DFT results

Compound	Space group	Case	Method	Remark	Result
hafnium orthosilicate (HfSiO<sub>4</sub>)	I4<sub>1</sub>/amd	Ti atom occupying a Hf lattice site, charge -2, spin 1, about Cs symmetry, nucleus: Ti with 8 O at 2.12 to 2.71 Å, part of the defect and with the most spin	r²SCAN on HSE06 geometries	transition-metal guests' couplings missed their lab check; much of the isotropic part may be the PAW potential's error; the orbital term is left out, and may be large; in a test radical the isotropic part was over 25% off the all-electron value	⁴⁷Ti isotropic hyperfine coupling constant 23.1 MHz
anatase titania	-	complex formed by an Y atom occupying a Ti lattice site and a N atom occupying an O lattice site, charge +1, spin 1/2, about Cs symmetry, nucleus: Ti with 5 O at 1.84 to 2.12 Å and 1 N at 1.98 Å, 1.98 Å from the atom with the most spin	HSE06 hybrid DFT	-	⁴⁷Ti isotropic hyperfine coupling constant 3.72 MHz; ⁴⁷Ti anisotropic hyperfine coupling b (A∥ = a + 2b) 0.23 MHz; ⁴⁷Ti quadrupolar coupling constant 34.3 MHz; electric field gradient asymmetry parameter 0.09; Voronoi spin population of the atom -0.024 electrons; l = 0 projected spin population in the atom's PAW sphere -0.002 electrons